First-principles data

[HSE06] monoclinic HfO2 (P21/c), vacancy of O, on the O site with 3 Hf neighbours at a mean 2.08 Å, net spin 0 μB at charge +2 and 1 μB at charge +1 (remark: such barriers missed their lab check, and real ones can be far lower): classical capture barrier from the configuration-coordinate curves (electron capture at charge +2) = 0.16 eV, Marcus capture barrier (electron capture at charge +2) = 0.13 eV